First-principles data

We ran transition-state theory on HSE06-D3(BJ)//r2SCAN+rVV10 on the etch step I2(g) → I (on its neighbour I) + I (on the site's own Ge), with the surface's Ge-I parted, which frees I2 (the first reaction of I2 near the Ge-Si back bond of (*Si)GeI3) on mono-H-terminated Si(111), one H per top-layer Si (1.15 nm² supercell) (remark: r2SCAN+rVV10 missed its lab check on barriers; another bond may react more easily) and found that its lg(r/s⁻¹) per free surface site at 250 °C, starting from the gas at a pressure of 1 Torr is -2.3, its lg(r/s⁻¹) per free surface site at 600 °C, starting from the gas at a pressure of 1 Torr is -0.4, its log10 of the rate constant (s⁻¹) from the adsorbed state at 25 °C is -7.0, its log10 of the rate constant (s⁻¹) from the adsorbed state at 250 °C is 1.4 and its log10 of the rate constant (s⁻¹) from the adsorbed state at 600 °C is 5.9.
We ran transition-state theory on rev-vdW-DF2//r2SCAN+rVV10 on the reaction O-H* + PO(OMe)3 → O-PO(OMe)2* + MeOH (first ligand exchange) on α-cristobalite SiO₂(101) with single silanols (one OH per surface Si) at 4.9 per nm² (1.63 nm² supercell) (remark: r2SCAN+rVV10 missed its lab check on barriers) and found that its log rate (base 10, s⁻¹ per free site) with the gas at 1 Torr as the initial state, at 200 °C is -10.0, its log rate (base 10, s⁻¹ per free site) with the gas at 1 Torr as the initial state, at 300 °C is -8.5, its log rate (base 10, s⁻¹ per free site) with the gas at 1 Torr as the initial state, at 400 °C is -7.5, its log10 of the rate constant in s⁻¹ from the adsorbed state at 100 °C is -12.3, its log10 of the rate constant in s⁻¹ from the adsorbed state at 200 °C is -7.3 and its log10 of the rate constant in s⁻¹ from the adsorbed state at 300 °C is -4.0.